Simulation summary

crystal; space group; method; result
HfTa4Ti3Si4; Amm2; r²SCAN; mean distance from Hf to its 15 nearest neighbours 3.031 Å
Ge₄Hf₃NbPt₄; Pm, No. 6; r²SCAN; "mean distance from Hf to its 15 nearest neighbours 3.066 Å; mean distance from Nb to its 15 nearest neighbours 3.058 Å"